ordinary Si–Si bond in the vicinity of the interface of nitrided SiO2 with (001) silicon, 1.2 Å into the Si from interface 1, total charge 0, reaction: Si-Si + HCl → Si-Cl + H-Si
functional: RPBE + transition-state theory with a kT/h prefactor
remark: one path at one site in one model; a route with other bond changes is lower; more than one step, with one saddle converged; not checked against measurements
order of magnitude, log10(k/s⁻¹), of the forward rate with zero-point vibrational energy correction at 125 °C: -11.0
order of magnitude, log10(k/s⁻¹), of the forward rate with zero-point vibrational energy correction at 400 °C: -1.0
log10 k_−1 (k_−1 in s⁻¹, reverse step, ZPE-corrected) at 125 °C: -5.1
log10 k_−1 (k_−1 in s⁻¹, reverse step, ZPE-corrected) at 400 °C: 2.5

Si dangling-bond centre with three Si neighbours near the interface of SiO2 and Si0.75Ge0.25(001) strained to Si, 0.8 Å into the Si0.75Ge0.25 from interface 2, total charge 0, reaction: Si-H + H2O → Si-OH + H2
functional: RPBE + transition-state theory with a kT/h prefactor
remark: one path at one site in one model; not checked against measurements
order of magnitude, log10(k/s⁻¹), of the forward rate with zero-point vibrational energy correction at 125 °C: 0.6
order of magnitude, log10(k/s⁻¹), of the forward rate with zero-point vibrational energy correction at 400 °C: 5.8
log10 k_−1 (k_−1 in s⁻¹, reverse step, ZPE-corrected) at 125 °C: -3.8
log10 k_−1 (k_−1 in s⁻¹, reverse step, ZPE-corrected) at 400 °C: 3.3